Simulation summary

Q: What does DFT (LDA) give for a neutral missing Al atom (site 1 of 3) in h-TiAl2 (simulation box of 36 atoms)?
A: The near-Fermi-level density of states (DOS, window half-width ≈ 0.4 eV) is 0.550 states/eV per atom.

Q: What does rev-vdW-DF2 give for I on the Se site (next to 6 Sb) in GeSb2Se4 [R3m, no. 160] (x_I = 25%)?
A: The unit cell dimension a is 3.909 angstrom, the cell length c is 43.57 angstrom, the average distance from the dopant site to its 6 nearest neighbors is 3.422 angstrom and the relative change in volume per atom is 5.641 %.